Task: estimate the r2SCAN result for Na2SnCl5F [Cm] (remark: doubtful: the cell and its end members may not have kept one structure).
Answer: energy of mixing ΔE_mix (reference states: Na2SnF6 and Na2SnCl6, both in space group P-31m) 12.59 meV/atom